Calculations on the reaction O-H* + Ge2H6 → O-GeH3* + GeH4 on dried amorphous SiO2, with strained, exposed Si and 1.4 free OH per nm² (1.45 nm² cell) with HSE06-D3(BJ)//r²SCAN+rVV10 (remark: not checked against measurements; one patch of a glass that a learned potential made; the slab has a lower form) yield an adsorbed-product state energy with respect to the isolated reactants of -0.38 eV, a reaction energy including product desorption, relative to the separated reactants of -0.03 eV and a byproduct desorption energy, E_des of 0.36 eV.

With r²SCAN+rVV10, we obtain for the reaction [CH3S]* + HfCl4 → Cl* + [CH3S]HfCl3 at a full inhibitor layer of methanethiol (bound by MeSH → CH3S* + ½ H2; 6.3 per nm²) on clean Ru(0001) surface (1.57 nm² cell) (remark: not checked against measurements; a higher saddle may lie on the way; from a constrained structure, not a true saddle) an apparent barrier (transition state vs. separated reactants) of -0.60 eV and a ΔE‡ (from the adsorbed state) of 0.63 eV.